With AM05, we obtain for InGa3As4 (space group Pmm2) ((010) in-plane biaxial strain of +1%, no out-of-plane cell relaxation) a strain energy E_s of 2.155 meV per atom and a mean in-plane normal stress in the tension-positive convention of 1.335 GPa.

Calculations on HfPdCuIn (space group F-43m) (+1.5% biaxial strain in the (110) plane) with SevenNet-l3i5 (machine-learned potential) yield a strain energy E_s of 3.514 meV per atom and a mean in-plane normal stress in the tension-positive convention of 2.117 GPa.

With r²SCAN, we obtain for B3 beryllium sulfide (uniaxially strained by -1% along [110]) a strain energy E_s of 0.840 meV per atom and a uniaxial stress σ (positive in tension) of -1.795 GPa.

With SCAN+rVV10, we obtain for barium aluminate (space group C2) (uniaxially strained by -1.2% along [001]) (remark: doubtful) a strain energy E_s of 1.523 meV per atom and a uniaxial stress σ (positive in tension) of -2.582 GPa.

With r²SCAN, we obtain for In4Ga3P3As4 (space group R3m) (+3% uniaxial strain along [0001], other dimensions held) a strain energy E_s of 9.217 meV per atom and a uniaxial stress σ (positive in tension) of 3.870 GPa.

With GGA-PBEsol, we obtain for RbBrF2 (space group P6_3/mmc) ((0001) plane strained biaxially by +2%) a strain energy E_s of 1.036 meV per atom and a mean in-plane normal stress in the tension-positive convention of 0.352 GPa.

With GGA-PBEsol, we obtain for Ag2Ga2S3Te (space group C2) ((010) plane strained biaxially by -1.5%) a strain energy E_s of 2.123 meV per atom and a mean in-plane normal stress in the tension-positive convention of -0.995 GPa.

With SOGGA11, we obtain for B2NP (space group I-42d) ((001) plane strained biaxially by -2.4%) a strain energy E_s of 17.71 meV per atom and a mean in-plane normal stress in the tension-positive convention of -14.36 GPa.